Computed values

When a Ta adatom on bare NiAl(110) is calculated with r2SCAN+rVV10, the dTS(ad–Ni), shortest, lowest-barrier hop is 2.18 Å, the height above the topmost atom of the clean surface at the saddle point of the lowest-barrier hop is 1.65 Å, the net Bader charge at the saddle point of the lowest-energy hopping path is 0.29 e and the Hirshfeld spin moment (absolute value) of the diffusing adatom at the top of the lowest hopping barrier is 1.69 μB.